Co$_3$ZrTi$_2$ [P4/mmm]
functional: N12
remark: doubtful: it includes the strain energy of another functional's geometry
enthalpy of formation: -0.38 eV atom⁻¹

C6H5N3OS [P21], at 4 GPa
functional: PET-MAD-S 1.6+D3(BJ) (machine-learned potential)
remark: without LO-TO splitting
highest Γ-point phonon frequency: 3215 cm-1